CdZn5Se4Te2 (P31m), -1.6% biaxial strain in the (0001) plane / DFT-LDA / theoretical band gap: 0.83 eV
rhombohedral AsLa4Se3 (R-3m) / GGA-PBEsol / theoretical band gap: 0.00 eV
monoclinic MgO2Ta (C2/m) / r²SCAN+rVV10 / theoretical band gap: 0.00 eV
orthorhombic ClN3 (Cmc21) / HSE06+D3 / theoretical band gap: 3.90 eV